Ba$_{2}$PtAu (space group Amm2), P = 1.5 GPa; DFT-HSE06 (remark: without LO-TO splitting); ω$_{max}$(Γ) 109 1/cm
Pd$_{2}$Au$_{3}$In$_{3}$ (space group P$\bar{6}$2m); PET-OMat-S (machine-learned potential) (remark: without LO-TO splitting); ω$_{max}$(Γ) 177 1/cm
BeCd$_{4}$Te$_{5}$ (space group I$\bar{4}$), P = 2 GPa; DFT-PBEsol (remark: without LO-TO splitting); ω$_{max}$(Γ) 454 1/cm
Be$_{3}$ZnSeTe$_{3}$ (space group Pm), (100) in-plane biaxial strain of -1%; DFT-r2SCAN (remark: without LO-TO splitting); ω$_{max}$(Γ) 525 1/cm
Ta5Ge (space group Cmmm); DFT-r2SCAN (remark: without LO-TO splitting); ω$_{max}$(Γ) 202 1/cm
Nb$_{5}$Mo (space group Cmmm); PET-OMat-S (machine-learned potential) (remark: without LO-TO splitting); ω$_{max}$(Γ) 234 1/cm
AgGa$_{3}$As$_{2}$S$_{2}$ (space group P$\bar{4}$m2), at the lattice parameters of AgGa$_{3}$As$_{2}$Se$_{2}$; PET-MAD-S 1.6 (machine-learned potential) (remark: without LO-TO splitting); ω$_{max}$(Γ) 312 1/cm
Ni$_{5}$SiAs (space group P4/mmm); DFT-r2SCAN (remark: without LO-TO splitting); ω$_{max}$(Γ) 329 1/cm
Ca$_{6}$S$_{5}$Se (space group C2/m), -3% strain applied along the [100] axis; DFT-r2SCAN (remark: without LO-TO splitting); ω$_{max}$(Γ) 281 1/cm
HgZn$_{3}$S$_{2}$Se$_{2}$ (space group Pmm2); DFT-PBEsol (remark: without LO-TO splitting); ω$_{max}$(Γ) 302 1/cm
CdZn$_{3}$O$_{4}$ (space group P$\bar{4}$m2); DFT-PBEsol (remark: without LO-TO splitting); ω$_{max}$(Γ) 521 1/cm
Zn$_{8}$Se$_{3}$Te$_{5}$ (space group P3m1); PET-OMAD-S (machine-learned potential) (remark: without LO-TO splitting); ω$_{max}$(Γ) 225 1/cm